Computed values

Within PBEsol, the band of the N-H stretch of hydrogen-bonded NH bonded to two Si (one mode per cell) at the reacting site before the step N-H* + Hf(NMe2)4 → N-Hf(NMe2)3* + HNMe2 on amorphous Si3N4 with 4.3 NH2/nm² and 4.3 NH/nm² (cell covering 1.2 square nanometres) (remark: not checked against measurements; one small patch, and a learned potential made the glass; rough, from few k-points) is found to have an IR intensity per cell summed over both in-plane directions of 770 km/mol.
The (F_O–F_O) defect complex in ferroelectric orthorhombic hafnium oxide (charge -1, spin 1/2, on the O site with 3 Hf at a mean 2.10 Å and the O site with 4 Hf at a mean 2.18 Å, about C1 symmetry, nucleus: Hf with 5 O at 2.10 to 2.21 Å and 2 F at 2.12 to 2.20 Å, 3.44 Å from the atom with the most spin) was studied in HSE06 (remark: hardly checked against measurements for such a metal; this charge is never the stable one; the electron may be partly the host's own; the orbital term is left out, and may be large; the isotropic part lacks core polarization), where its hafnium-177 hyperfine interaction tensor eigenvalue closest to zero equals 37.3 MHz, its ¹⁷⁷Hf principal hyperfine coupling constant (middle by magnitude) equals 46.9 MHz and its ¹⁷⁷Hf A-tensor eigenvalue of largest magnitude equals 55.5 MHz.
A Mo_Ti center in rutile titanium dioxide (P42/mnm) (charge 0, spin 1, about C2h symmetry, nucleus: Ti with 6 O at 1.93 to 2.00 Å, 3.59 Å from the atom with the most spin, mean of 2 alike) was studied in DD-PBE0 on HSE06 geometries (remark: not checked against measurements), where its CQ(⁴⁷Ti) equals -17.1 MHz.
Ni on Zr's site in monoclinic ZrO2 (P21/c) (charge +2, spin 1, about C1 symmetry, nucleus: Ni with 6 O at 1.84 to 2.00 Å, part of the defect, 1.92 Å from the atom with the most spin) was studied in r2SCAN on HSE06 geometries (remark: not checked against measurements; a lower, rearranged state exists), where its CQ(⁶¹Ni) equals 8.93 MHz.